First-principles data

At the LAK + Landauer transport level, C at the Σ7(321)[-111] symmetric tilt GB in bcc Mo (at interstitial sites, 2.69 atoms nm⁻² of solute) (remark: the same calculation in r2SCAN missed its lab check on pure metals' clean boundaries; the solute changed the boundary's structure; may not be converged) shows an excess specific resistance relative to the clean boundary of 0.082 fΩ m², an ASR (area-specific resistance) of 0.884 fΩ m², a mean electron reflectance of 50.3 % and a Landauer G/A of 0.5692 ×10¹⁵ S/m².
At the PBEsol + Landauer transport level, interstitial O at the (10 -6 -4 1)/(8 -6 -2 -9) asymmetric grain boundary (70°) of hcp Ru (ML-potential energy ranking 11 of 137 (1 = lowest energy), solute loading 0.99 atoms per nm²) (remark: the same calculation in r2SCAN missed its lab check on pure metals' clean boundaries) shows an excess specific resistance relative to the clean boundary of 0.061 fΩ m², an ASR (area-specific resistance) of 0.824 fΩ m², a mean electron reflectivity seen from the (10 -6 -4 1) grain of 53.6 %, a mean electron reflectivity seen from the (8 -6 -2 -9) grain of 59.2 % and a Landauer G/A of 0.6846 ×10¹⁵ S/m².
According to LDA + Landauer transport, Mn at the Σ5 (310)[001] symmetric tilt grain boundary in fcc Cu (substituting for Cu, 2.47 solute atoms per nm²) (remark: the same calculation in r2SCAN missed its lab check on pure metals' clean boundaries; the functionals differ widely on the added resistance; what a magnetic solute adds depends strongly on the functional; may not be converged) has an excess specific resistance relative to the clean boundary of 0.075 fΩ m², an ASR (area-specific resistance) of 0.223 fΩ m², a mean electron reflectance of 20.4 % and a Landauer G/A of 0.9142 ×10¹⁵ S/m².
According to LAK + Landauer transport, N (interstitial) at the C54-TiSi2 (011) twin GB (0.88 solute atoms per nm², with a the shortest axis and c the longest) (remark: the same calculation in r2SCAN missed its lab check on pure metals' clean boundaries; may not be converged) has an excess specific resistance relative to the clean boundary of 0.181 fΩ m², an ASR (area-specific resistance) of 0.991 fΩ m², a mean electron reflectance of 37.9 % and a Landauer G/A of 0.3825 ×10¹⁵ S/m².
At the LAK + Landauer transport level, C interstitial at the asymmetric Σ75 (3 -4 0)/(2 -11 10) grain boundary in fcc Ir (misorientation 52.2°) (ML-potential energy ranking 51 of 160 (1 = lowest energy), solute loading 0.9 atoms per nm²) (remark: the same calculation in r2SCAN missed its lab check on pure metals' clean boundaries) shows an excess specific resistance relative to the clean boundary of 0.001 fΩ m², an ASR (area-specific resistance) of 0.617 fΩ m², a mean electron reflectivity seen from the (3 -4 0) grain of 55.5 %, a mean electron reflectivity seen from the (2 -11 10) grain of 54.7 % and a Landauer G/A of 0.8932 ×10¹⁵ S/m².
According to PBEsol + Landauer transport, Mn substituting for Ru at the Σ3 (111)[1-10] symmetric tilt grain boundary in CsCl-type RuAl (6.49 solute atoms per nm²) (remark: the same calculation in r2SCAN missed its lab check on pure metals' clean boundaries; the functionals differ widely on the added resistance; what a magnetic solute adds depends strongly on the functional; may not be converged) has an excess specific resistance relative to the clean boundary of 0.35 fΩ m², an ASR (area-specific resistance) of 1.84 fΩ m², a mean electron reflectance of 71.9 % and a Landauer G/A of 0.3897 ×10¹⁵ S/m².
At the PBEsol + Landauer transport level, Al substituting for Ni at the asymmetric 52.2° grain boundary (3 -4 0)/(2 -11 10) (Σ75) in CsCl-type NiAl (lowest arrangement found, 3.25 antisite atoms per nm²) (remark: the same calculation in r2SCAN missed its lab check on pure metals' clean boundaries; includes any change in the boundary's own structure; may not be converged) shows an excess specific resistance relative to the clean boundary of 0.052 fΩ m².
According to PBEsol + Landauer transport, S substituting for Al at the Σ11 (113)[1-10] symmetric tilt grain boundary in L12 Al3Sc (number of solute atoms per unit GB area = 1.81 nm⁻²) (remark: the same calculation in r2SCAN missed its lab check on pure metals' clean boundaries; may not be converged) has an excess specific resistance relative to the clean boundary of 0.020 fΩ m², an ASR (area-specific resistance) of 1.74 fΩ m², a mean electron reflectance of 50.0 % and a Landauer G/A of 0.2876 ×10¹⁵ S/m².